DFT results

| formula | space group | system | functional | remark | result |
|---|---|---|---|---|---|
| CaRuGa2 | Pnma | (100) facet, 3.7 Å film | DFT (PBEsol) | - | DOS near EF (about ±0.2 eV) 0.939 states/eV per atom |
| NpOSe | P4/nmm | (100) facet, 7.6 Å film | SOGGA | - | net magnetization 1.00 μB per atom |
| ordered InP0.6As0.4 | C2 | - | DFT (PBEsol) | - | heat of formation -0.20 eV/atom |
| Li3AlCu12 | Im-3m | - | vdW-DF3-opt1 | doubtful: it includes the strain energy of another functional's geometry | heat of formation -0.08 eV/atom |
| CoNiCuAl | F-43m | (110) surface, 7.9 Å film | DFT-LDA | - | net magnetization 0.08 μB per atom |
| Mg4La3Sc | P4/mmm | - | r2SCAN meta-GGA | - | a-axis length 3.839 Å; unit-cell parameter c 15.89 Å |
| Ir3Co | I4/mmm | (100) facet, 3.7 Å film | DFT-LDA | doubtful: it includes the strain energy of another functional's geometry | γ_surf 3.72 J/m2 |
| Mg2ZnO3 | Ama2 | (010) facet, 4.0 Å film | DFT (PBEsol) | - | ionization potential 5.65 eV |
| YRuSi | P4/nmm | - | r2SCAN meta-GGA | - | a-axis length 4.207 Å; unit-cell parameter c 6.504 Å |
| LaYGa2Al2 | P-3m1 | (11-20) facet, 6.4 Å film | DFT (PBEsol) | - | computed energy band gap 0.00 eV |
| LaCu2Zn4 | I4/mmm | - | DFT (PBEsol) | - | heat of formation -0.20 eV/atom |
| TiNbRu2 | P4/mmm | (110) facet, 10.8 Å film | r2SCAN meta-GGA | - | γ_surf 2.40 J/m2 |
| Ti4Cu3O12 | Im-3 | neutral O(i), 38-atom cell | HSE06 hybrid DFT | - | DOS near EF (about ±0.4 eV) 0.268 states/eV per atom |
| GdTlTe2 | R-3m | - | HSE06 hybrid DFT | - | computed energy band gap 0.55 eV |
| Pt2AgGa2 | P4/mbm | (100) surface, 11.1 Å film | HSE06 hybrid DFT | - | DOS near EF (about ±0.2 eV) 0.258 states/eV per atom |
| Hf5ZrS2Se10 | P1 | - | B3LYP | - | computed energy band gap 1.60 eV |
| BaLaSi2 | Cmcm | (100) facet, 9.1 Å film | r2SCAN meta-GGA | - | ⟨dNN⟩ 2.804 Å; geometric slab thickness excluding atomic radii 7.575 Å; min. internuclear distance 2.342 Å |
| ordered Mg0.5Zn0.5Sc | P4/mmm | (110) facet, 9.4 Å film | r2SCAN meta-GGA | - | DOS near EF (about ±0.2 eV) 1.245 states/eV per atom |
| Ti4TaN4 | I4/m | (100) facet, 6.6 Å film | r2SCAN meta-GGA | - | ⟨dNN⟩ 1.997 Å; geometric slab thickness excluding atomic radii 6.004 Å; min. internuclear distance 1.939 Å |
| Ag3AuHg2O8 | P-1 | - | r2SCAN meta-GGA | - | electron effective mass 2.86 m0 |
| SrCaPd4Sn2 | P-6m2 | Sb substituting for Sn, 1 in 8 | r2SCAN meta-GGA | - | a-axis length 4.591 Å; unit-cell parameter c 9.884 Å; ⟨dNN⟩ (dopant site, 6-fold coordination) 2.716 Å; ΔV_atom/V_atom 0.858 % |
| Ga2Al2N3As | P1 | Si(As) (next to 1 Al and 3 Ga), 1 in 4 | r2SCAN meta-GGA | - | a-axis length 3.261 Å; unit-cell edge length b 5.936 Å; unit-cell parameter c 11.43 Å; ⟨dNN⟩ (dopant site, 4-fold coordination) 2.257 Å; ΔV_atom/V_atom -0.853 % |
| MgNi | P63/mmc | (10-10) facet, 4.3 Å film | r²SCAN+rVV10 | - | DOS near EF (about ±0.2 eV) 0.725 states/eV per atom |
| Sc2NbB6 | P6/mmm | C substituting for B, 16.7% C | WC | doubtful: the average over energy may be far from the value at the Fermi level itself, and can even change the other way | DOS near EF (about ±0.4 eV) 0.137 states/eV per atom |